- Ag1 Ca1 Sn1 Y1 (space group F-43m): r²SCAN mean Bader basin volume (Ca) 14.3 Å³, mean Bader basin volume (Y) 18.2 Å³, mean Bader basin volume (Ag) 30.6 Å³, mean Bader basin volume (Sn) 39.5 Å³
- Fe1 Mn3 (space group Amm2): r²SCAN mean Bader basin volume (Mn) 13.4 Å³, mean Bader basin volume (Fe) 13.1 Å³
- As1 Cs1 Mn1 (space group P4/nmm): r²SCAN+rVV10 shifted to the HSE06 gap refractive index at 589 nm (across c) 3.39, refractive index at 589 nm (along c) 3.03
- KHICl (space group Pm): r²SCAN+rVV10 electron mass (at 4° from [101]) 0.35 m_e, electron mass (along b) 0.46 m_e, electron mass (at 22° from [10−1]) 0.55 m_e